Simulation summary

Compound  Case  Method  Remark  Dissociation energy D_0 [eV]
gas-phase dissociation SbH2(SMe)⁻ → SbH2 + SMe⁻  -  ωB97M-V//ωB97X-D3(BJ)  not checked against measurements  0.82
the gas-phase dissociation HfCpF2⁻ → HfF2⁻ + Cp  -  ωB97M-V//ωB97X-D3(BJ)  not checked against measurements  3.92
gas-phase dissociation Ti(tBu)Cl3⁻ → Ti(tBu)Cl2⁻ (rearranged) + Cl  -  ωB97M-V//ωB97X-D3(BJ)  not checked against measurements  4.99
gas-phase dissociation SbMe⁺ → Sb⁺ + CH3  -  ωB97M-V//ωB97X-D3(BJ)  not checked against measurements; an atom's spin-orbit lowering may be too small  2.82
CoOCl₂⁻(g) → CoCl₂⁻(g) + O(g)  -  ωB97M-V//ωB97X-D3(BJ)  not checked against measurements; unsure, as CCSD(T) disagrees; the double hybrid and the other functionals disagree  3.48
the gas-phase dissociation SiFClBrI⁺ → SiFClI⁺ + Br  -  ωB97M-V//ωB97X-D3(BJ)  not checked against measurements  1.71
GaHCl⁻(g) → GaCl⁻(g) + H(g)  -  ωB97M-V//ωB97X-D3(BJ)  not checked against measurements  2.75
RuOCl⁻(g) → RuCl⁻(g) + O(g)  -  ωB97M-V//ωB97X-D3(BJ)  not checked against measurements  5.65
OH elimination from gaseous FeO(OH)⁺ yielding FeO⁺  -  ωB97M-V//ωB97X-D3(BJ)  not checked against measurements; the double hybrid and the other functionals disagree  2.67
fragmentation of gaseous SnF₂I⁺ to SnFI⁺ and a neutral F atom  -  ωB97M-V//ωB97X-D3(BJ)  not checked against measurements  3.12
gas-phase dissociation Ta(vinyl)Cl4⁻ → Ta(vinyl)Cl3⁻ (rearranged) + Cl  -  ωB97M-V//ωB97X-D3(BJ)  not checked against measurements  3.89
gas-phase reaction IrO⁻ → Ir⁻ + O  -  ωB97M-V//ωB97X-D3(BJ)  not checked against measurements; includes a large, rough spin-orbit shift  5.04
gas-phase bond cleavage in MoO₃⁻ yielding MoO₂ + O⁻  -  ωB97M-V//ωB97X-D3(BJ)  not checked against measurements; unsure, as CCSD(T) disagrees  7.48
gas-phase dissociation AsHEt⁺ → AsH⁺ + C2H5  -  ωB97M-V//ωB97X-D3(BJ)  not checked against measurements  3.96
gas-phase fragmentation of MgClI⁺ to Cl⁺ and neutral MgI  -  ωB97M-V//ωB97X-D3(BJ)  not checked against measurements  8.13
the gas-phase dissociation MoBr2(CO)2⁻ → MoBr(CO)2 + Br⁻  -  ωB97M-V//ωB97X-D3(BJ)  not checked against measurements; a ground state's spin is unsure  2.95
CO elimination from gaseous W(CO)₅(N₂)⁺ yielding W(CO)₄(N₂)⁺  -  ωB97M-V//ωB97X-D3(BJ)  not checked against measurements; far from the other functionals  1.74
the gas-phase dissociation GaMe3(NCMe)⁺ → GaMe3⁺ + MeCN  NCMe: acetonitrile  ωB97M-V//ωB97X-D3(BJ)  not checked against measurements  1.46
gas-phase dissociation Co(C2Me2)(CO)(NO)⁺ → Co(C2Me2)(NO) + CO⁺  C2Me2: 2-butyne  ωB97M-V//ωB97X-D3(BJ)  not checked against measurements; spin-contaminated  8.40
TiCl₃(NSi₂H₆)⁻(g) → TiCl₃(g) + NSi₂H₆⁻(g)  -  ωB97M-V//ωB97X-D3(BJ)  not checked against measurements  3.34
TiClI⁻(g) → TiI⁻(g) + Cl(g)  -  ωB97M-V//ωB97X-D3(BJ)  not checked against measurements; a ground state's spin is unsure  5.15
the gas-phase dissociation CF3⁺ → CF2 + F⁺  -  ωB97M-V//ωB97X-D3(BJ)  not checked against measurements  12.05
gas-phase fragmentation of SnCl₃(NCO)⁺ to Cl⁺ and neutral SnCl₂(NCO)  -  ωB97M-V//ωB97X-D3(BJ)  not checked against measurements  5.77
gas-phase dissociation VO(OMe)3⁺ → V(OMe)3⁺ + O  -  ωB97M-V//ωB97X-D3(BJ)  not checked against measurements  3.04